First-principles data

RPBE on r2SCAN geometries run on Ta2AlC (P63/mmc), Re migration by the vacancy mechanism, on Al's site, paired with a vacancy of Al (remark: the same calculation in r2SCAN missed its lab check) finished: activation energy of diffusion at a fixed vacancy concentration = 1.30 eV
DFT (r2SCAN) run on TaB2 (#191), Sb diffusion via vacancies, substitutional on the Ta site, paired with V_Ta (remark: this method missed its lab check; the ideal crystal is unstable in this method) finished: activation energy of diffusion at a fixed vacancy concentration = 4.93 eV
RPBE on r2SCAN geometries run on Ta2N (P-31m), Sc migration by the vacancy mechanism, on Ta's site, paired with a vacancy of Ta (remark: the same calculation in r2SCAN missed its lab check) finished: activation energy of diffusion at a fixed vacancy concentration = 3.56 eV
RPBE on r2SCAN geometries run on IrAl (#221), Zn diffusion via vacancies, substitutional on the Ir site, paired with V_Ir (remark: the same calculation in r2SCAN missed its lab check; an upper bound) finished: activation energy of diffusion at a fixed vacancy concentration = 4.28 eV
optB86b-vdW on r2SCAN geometries run on TiSi (#62), Ag diffusion via vacancies, on the Ti site, paired with a V_Ti, axes b < c < a (remark: the same calculation in r2SCAN missed its lab check) finished: activation energy of diffusion at a fixed vacancy concentration = 2.79 eV
RPBE on r2SCAN geometries run on PtAl2 (#225), Os diffusion via vacancies, substitutional on the Al site, paired with V_Al (remark: the same calculation in r2SCAN missed its lab check) finished: activation energy of diffusion at a fixed vacancy concentration = 1.46 eV
optB86b-vdW on r2SCAN geometries run on TiTaN2 (#141), Mn diffusion via vacancies, ordered alloy, substitutional on the N site, paired with a N vacancy (remark: the same calculation in r2SCAN missed its lab check; a lower path may be missing) finished: activation energy of diffusion at a fixed vacancy concentration = 1.59 eV
DFT (r2SCAN) run on CoSi2 (#225), La diffusion via vacancies, substitutional on the Si site, paired with V_Si (remark: this method missed its lab check; a structure wasn't relaxed in its final electronic state; an upper bound) finished: activation energy of diffusion at a fixed vacancy concentration = -0.39 eV
DFT (r2SCAN) run on HfN (#225), Os diffusion via vacancies, substitutional on the N site, paired with V_N (remark: this method missed its lab check) finished: activation energy of diffusion at a fixed vacancy concentration = 3.12 eV
DFT (r2SCAN) run on NbN (#187), Rh diffusion via vacancies, substitutional on the Nb site, paired with V_Nb (remark: this method missed its lab check) finished: activation energy of diffusion at a fixed vacancy concentration = 1.86 eV
optB86b-vdW on r2SCAN geometries run on NiAl (#221), Hf diffusion via vacancies, Hf substituting for Ni together with an Ni vacancy as the initial state, whose lowest-energy solute-vacancy complex places Hf on an Al site (remark: the same calculation in r2SCAN missed its lab check; an upper bound) finished: activation energy of diffusion at a fixed vacancy concentration = 2.16 eV
RPBE on r2SCAN geometries run on ZrB2 (#191), La diffusion via vacancies, substitutional on the Zr site, paired with V_Zr (remark: the same calculation in r2SCAN missed its lab check; may not be converged with the cell's size) finished: activation energy of diffusion at a fixed vacancy concentration = 5.63 eV